Calculated properties

a free-standing (001) film of 6 cation layers cut from monoclinic (P21/c) HfO2, with 1 H2O taken up on each face per 26 Å² cell / r²SCAN+rVV10 (remark: not checked against measurements) / interlayer relaxation between cation layers 1 and 2 relative to the bulk (numbered from the surface, averaged over both faces) 0.7 % / interlayer relaxation between cation layers 2 and 3 relative to the bulk (numbered from the surface, averaged over both faces) 0.4 % / interlayer relaxation between cation layers 3 and 4 relative to the bulk (numbered from the surface, averaged over both faces) 0.5 %